{"compound": "α-cristobalite SiO2(101) slab bearing 4.9 single silanols (≡Si-OH) per square nanometer of surface", "system": "band of the Si-O stretch of O bonded to Ru and Si (one mode per cell) at the reacting site after the step O-H* + Ru(EtCp)(dmpd) → O-Ru(EtCp)* + Hdmpd (dmpd = 2,4-dimethylpentadienyl), 1.6 nm² cell", "method": "DFT-PBEsol", "remark": "the product may have lower forms", "average length of the stretching bonds [Å]": 1.604}
{"compound": "InGaZnO4 with an amorphous structure", "system": "O atom (bonded to 2 In and 1 Zn; 3.24 Å from the defect) at an O vacancy holding one H (charge -1; as H on metal; the missing O was bonded to 2 In and 1 Ga; nearest metals In at 1.9 Å, In at 2.5 Å, Ga at 3.1 Å, Ga at 3.7 Å and Ga at 3.8 Å)", "method": "DFT (r2SCAN)", "remark": "not checked against measurements; a learned potential made the glass; it may ionize in a larger cell; metals trap two of the electrons, and in HSE06 such forms are almost never as stable as charge +1; without the cell's charged background, about 0.2 eV higher per unit of positive charge; with the core hole its sign may differ", "O 1s binding energy shift in the initial-state approximation, relative to the O mean in the pristine film [eV]": -0.69, "initial-state oxygen 1s core-electron binding energy minus that of the same atom without the defect [eV]": -0.07}